Calculated properties

With band alignment in G0W0 (on r²SCAN's bands), we obtain for the (001) ZrNCl surface in P4/nmm, No. 129 a quasiparticle ionisation energy (IE) from G_0W_0 of 8.43 eV and a depth of the G0W0 conduction band minimum below the vacuum level at the most stable surface of 5.35 eV.
Calculations on the (001) MoV$_{2}$O$_{8}$ surface in Pmmn, No. 59 with band alignment in G0W0 (on r²SCAN's bands) yield a quasiparticle ionisation energy (IE) from G_0W_0 of 9.10 eV and a depth of the G0W0 conduction band minimum below the vacuum level at the most stable surface of 6.82 eV.
With band alignment in G0W0 (on r²SCAN's bands), we obtain for the (110) SrTlF$_{5}$ surface in C2/c, No. 15 a quasiparticle ionisation energy (IE) from G_0W_0 of 10.17 eV and a depth of the G0W0 conduction band minimum below the vacuum level at the most stable surface of 4.00 eV.
Calculations on the (100) surface of LuBiO4 in I-4m2 with band alignment in G0W0 (on r²SCAN's bands) yield a quasiparticle ionisation energy (IE) from G_0W_0 of 7.54 eV and a depth of the G0W0 conduction band minimum below the vacuum level at the most stable surface of 4.94 eV.